Simulation summary

Formula, Case, Theory, Remark, Bader charge of Mo (ground state) [e], "Bader charge of Mo (with the core hole, counting its charge) [e]", Range of the initial-state Mo 3d5/2 shifts over the like atoms (highest less lowest) [eV]
bare Mo(110) surface, "surface Mo atom (bonded to 10 Mo, and to C and O of the adsorbate; 0.1 Å above the adsorbate-free surface's top heavy atom; one of 3 alike) beside the adsorbed product of the step Co(C5H5)(CO)* → Co(C5H5)* + CO* (earlier: CoCp(CO)2 dissociates at its bond to CO), adsorbate coverage of 0.89 per nm²", r2SCAN on r2SCAN+rVV10 geometries, the product may have lower forms, 0.22, -0.21, 0.10